Computed values

With MACE-MPA-0 (machine-learned potential), we obtain for CuIn2 [P4/mmm, No. 123] (at 20 GPa) an enthalpy difference with respect to the Fm-3m structure of 150.9 meV atom⁻¹.